DFT results

1. Cs₂RuO₄ in Pnma, no. 62: r2SCAN ν of the most intense IR absorption 769 cm-1, IR intensity of the strongest mode 654 km/mol per formula unit, volume-normalised total infrared band strength 15.64 km/mol per Å³, IR intensity ratio I_max/ΣI 26 %, maximum phonon frequency ω_max at the Gamma point (no NAC) 846 cm-1